Relaxed structures from a DFT study of atomic Cl adsorbed on Al-terminated Al3Ta(110) precovered with 8.6 C per nm²

They can include metastable forms and reference structures, such as a clean host or a free molecule. Learned potentials proposed many of the starting structures, and made any amorphous part.

A slab (Al66C12ClTa18), relaxed in rev-vdW-DF2 with the first 48 atoms held:
97
Lattice="10.8783 0 0 -2.7196 12.8247 0 0 0 25" pbc="T T F"
Al 1.36 2.138 6
Al 4.079 2.138 6
Al 6.799 2.138 6
Al 9.518 2.138 6
Al -1.36 6.412 6
Al 1.36 6.412 6
Al 4.079 6.412 6
Al 6.799 6.412 6
Al -1.36 10.687 6
Al 1.36 10.687 6
Al 4.079 10.687 6
Al 6.799 10.687 6
Al 0 0 7.36
Ta 2.72 0 7.36
Al 5.439 0 7.36
Ta 8.159 0 7.36
Ta 0 4.275 7.36
Al 2.72 4.275 7.36
Ta 5.439 4.275 7.36
Al 8.159 4.275 7.36
Al 0 8.55 7.36
Ta 2.72 8.55 7.36
Al 5.439 8.55 7.36
Ta 8.159 8.55 7.36
Al 1.36 2.138 8.72
Al 4.079 2.138 8.72
Al 6.799 2.138 8.72
Al 9.518 2.138 8.72
Al -1.36 6.412 8.72
Al 1.36 6.412 8.72
Al 4.079 6.412 8.72
Al 6.799 6.412 8.72
Al -1.36 10.687 8.72
Al 1.36 10.687 8.72
Al 4.079 10.687 8.72
Al 6.799 10.687 8.72
Ta 0 0 10.079
Al 2.72 0 10.079
Ta 5.439 0 10.079
Al 8.159 0 10.079
Al 0 4.275 10.079
Ta 2.72 4.275 10.079
Al 5.439 4.275 10.079
Ta 8.159 4.275 10.079
Ta 0 8.55 10.079
Al 2.72 8.55 10.079
Ta 5.439 8.55 10.079
Al 8.159 8.55 10.079
Al 6.719 2.135 11.243
Al 1.275 2.13 11.318
Al 4.021 2.088 11.27
Al 9.485 2.098 11.268
Al 1.427 6.381 11.385
Al 6.881 6.372 11.393
Al -1.317 10.723 11.392
Al 4.115 10.728 11.396
Al 6.828 10.76 11.528
Al -1.294 6.385 11.605
Al 4.142 6.387 11.611
Al 1.393 10.781 11.556
Ta 2.503 0.192 12.687
Ta 7.942 0.264 12.693
Ta 8.129 8.545 12.779
Ta 2.694 8.551 12.774
Al 10.719 0.207 12.925
Al 8.164 3.68 12.885
Al 2.723 3.775 12.859
Ta 5.536 4.03 12.924
Ta 0.092 4.11 12.929
Al 5.281 0.328 12.956
Al -0.052 8.945 13.044
Al 5.389 8.964 13.07
C 6.714 2.056 13.31
C 1.283 2.052 13.407
C -1.197 7.089 13.686
C 4.231 7.112 13.684
C 1.796 10.149 13.733
C 7.226 10.171 13.709
C 7.008 5.03 13.931
C 1.585 5.04 13.988
Al 0.769 6.77 13.996
Al 6.187 6.758 13.982
Al -1.679 10.876 14.11
Al 3.738 10.905 14.106
C 4.027 0.537 14.55
C 9.369 0.54 14.492
C 4.059 3.593 14.496
C 9.44 3.597 14.497
Al 3.42 5.528 14.586
Al 8.83 5.52 14.552
Al 2.77 2.044 14.827
Al -0.213 2.06 14.813
Al 0.777 11.464 14.813
Al 6.179 11.451 14.826
Al 8.023 2.04 15.005
Al 5.411 2.076 15.023
Cl 1.267 2.039 16.598

A slab (Al66C12ClTa18), relaxed in rev-vdW-DF2 with the first 48 atoms held:
97
Lattice="10.8783 0 0 -2.7196 12.8247 0 0 0 25" pbc="T T F"
Al 1.36 2.138 6
Al 4.079 2.138 6
Al 6.799 2.138 6
Al 9.518 2.138 6
Al -1.36 6.412 6
Al 1.36 6.412 6
Al 4.079 6.412 6
Al 6.799 6.412 6
Al -1.36 10.687 6
Al 1.36 10.687 6
Al 4.079 10.687 6
Al 6.799 10.687 6
Al 0 0 7.36
Ta 2.72 0 7.36
Al 5.439 0 7.36
Ta 8.159 0 7.36
Ta 0 4.275 7.36
Al 2.72 4.275 7.36
Ta 5.439 4.275 7.36
Al 8.159 4.275 7.36
Al 0 8.55 7.36
Ta 2.72 8.55 7.36
Al 5.439 8.55 7.36
Ta 8.159 8.55 7.36
Al 1.36 2.138 8.72
Al 4.079 2.138 8.72
Al 6.799 2.138 8.72
Al 9.518 2.138 8.72
Al -1.36 6.412 8.72
Al 1.36 6.412 8.72
Al 4.079 6.412 8.72
Al 6.799 6.412 8.72
Al -1.36 10.687 8.72
Al 1.36 10.687 8.72
Al 4.079 10.687 8.72
Al 6.799 10.687 8.72
Ta 0 0 10.079
Al 2.72 0 10.079
Ta 5.439 0 10.079
Al 8.159 0 10.079
Al 0 4.275 10.079
Ta 2.72 4.275 10.079
Al 5.439 4.275 10.079
Ta 8.159 4.275 10.079
Ta 0 8.55 10.079
Al 2.72 8.55 10.079
Ta 5.439 8.55 10.079
Al 8.159 8.55 10.079
Al 6.712 2.117 11.235
Al 1.264 2.136 11.317
Al 4.004 2.077 11.264
Al 9.475 2.103 11.263
Al 1.421 6.386 11.382
Al -1.316 10.733 11.389
Al 4.129 10.716 11.393
Al 6.865 6.322 11.554
Al -1.276 6.419 11.567
Al 4.107 6.39 11.569
Al 1.404 10.792 11.557
Al 6.829 10.772 11.567
Ta 2.494 0.209 12.685
Ta 7.939 0.263 12.692
Ta 5.472 3.999 12.832
Ta 2.691 8.55 12.769
Ta 8.159 8.586 12.807
Al 8.139 3.677 12.853
Al 2.699 3.78 12.859
Ta 0.082 4.134 12.917
Al 5.278 0.325 12.97
Al 10.712 0.265 12.95
Al 5.394 8.802 12.997
Al -0.027 8.977 13.048
C 6.68 2.102 13.308
C 1.264 2.087 13.416
C 7.006 5.243 13.48
C 4.227 7.092 13.633
C -1.178 7.16 13.64
C 7.274 10.216 13.715
C 1.812 10.15 13.751
C 1.569 5.049 13.996
Al 0.768 6.787 13.989
Al -1.656 10.93 14.103
Al 3.786 10.876 14.065
Al 6.11 6.75 14.346
C 9.364 0.596 14.518
C 4.069 3.617 14.482
C 9.369 3.686 14.471
Al 8.736 5.628 14.454
C 4.02 0.561 14.565
Al 3.411 5.538 14.585
Al -0.253 2.147 14.826
Al 2.757 2.063 14.834
Al 0.795 11.485 14.795
Al 6.205 11.486 14.819
Al 5.391 2.095 15.015
Al 7.995 2.071 14.999
Cl 1.247 2.111 16.599

A slab (Al66C12Ta18), relaxed in rev-vdW-DF2 with the first 48 atoms held:
96
Lattice="10.8783 0 0 -2.7196 12.8247 0 0 0 25" pbc="T T F"
Al 1.36 2.138 6
Al 4.079 2.138 6
Al 6.799 2.138 6
Al 9.518 2.138 6
Al -1.36 6.412 6
Al 1.36 6.412 6
Al 4.079 6.412 6
Al 6.799 6.412 6
Al -1.36 10.687 6
Al 1.36 10.687 6
Al 4.079 10.687 6
Al 6.799 10.687 6
Al 0 0 7.36
Ta 2.72 0 7.36
Al 5.439 0 7.36
Ta 8.159 0 7.36
Ta 0 4.275 7.36
Al 2.72 4.275 7.36
Ta 5.439 4.275 7.36
Al 8.159 4.275 7.36
Al 0 8.55 7.36
Ta 2.72 8.55 7.36
Al 5.439 8.55 7.36
Ta 8.159 8.55 7.36
Al 1.36 2.138 8.72
Al 4.079 2.138 8.72
Al 6.799 2.138 8.72
Al 9.518 2.138 8.72
Al -1.36 6.412 8.72
Al 1.36 6.412 8.72
Al 4.079 6.412 8.72
Al 6.799 6.412 8.72
Al -1.36 10.687 8.72
Al 1.36 10.687 8.72
Al 4.079 10.687 8.72
Al 6.799 10.687 8.72
Ta 0 0 10.079
Al 2.72 0 10.079
Ta 5.439 0 10.079
Al 8.159 0 10.079
Al 0 4.275 10.079
Ta 2.72 4.275 10.079
Al 5.439 4.275 10.079
Ta 8.159 4.275 10.079
Ta 0 8.55 10.079
Al 2.72 8.55 10.079
Ta 5.439 8.55 10.079
Al 8.159 8.55 10.079
Al 1.265 2.142 11.25
Al 6.708 2.12 11.239
Al 4.012 2.086 11.253
Al 9.462 2.103 11.255
Al 1.437 6.38 11.381
Al -1.322 10.74 11.397
Al 4.13 10.719 11.394
Al 1.403 10.785 11.549
Al 6.871 6.317 11.557
Al -1.274 6.42 11.568
Al 4.112 6.393 11.571
Al 6.831 10.79 11.585
Ta 2.488 0.286 12.709
Ta 7.935 0.269 12.699
Ta 5.458 3.996 12.844
Ta 2.686 8.546 12.772
Ta 8.159 8.583 12.803
Al 2.698 3.664 12.909
Al 8.134 3.651 12.874
Ta 0.076 4.05 12.93
Al 5.271 0.357 12.973
Al 10.699 0.394 12.987
Al 5.391 8.821 13.012
Al -0.032 8.998 13.082
C 1.245 2.078 13.343
C 6.665 2.091 13.334
C 7.013 5.225 13.493
C 4.225 7.094 13.645
C -1.187 7.181 13.64
C 1.771 10.152 13.732
C 7.227 10.178 13.728
C 1.555 5.015 13.973
Al 0.75 6.756 13.958
Al 3.748 10.892 14.066
Al -1.716 10.959 14.103
Al 6.112 6.74 14.329
C 3.926 0.564 14.539
C 4.049 3.607 14.502
C 9.4 3.668 14.483
Al 8.752 5.621 14.452
C 9.374 0.597 14.559
Al 3.395 5.522 14.555
Al 0.741 11.472 14.803
Al 6.186 11.492 14.805
Al -0.123 2.15 15.045
Al 2.583 2.052 15.038
Al 5.331 2.09 15.025
Al 8.016 2.063 15.019
